Formula	System	Theory	Remark	Activation energy difference relative to bulk diffusion, along the easiest direction [eV]	Minimum Qgb plus segregation energy, relative to lattice diffusion [eV]
W diffusion along the coincidence-site-lattice interface between Cu(111) and β-Si3N4(0001)	9:1 heterointerface supercell, azimuthal angle 0°, misfit strain of -0.3% and -0.3% accommodated in Si3N4	RPBE	the same calculation in r2SCAN missed its lab check; an idealized interface; may depend on the cell's width	-0.38	-1.03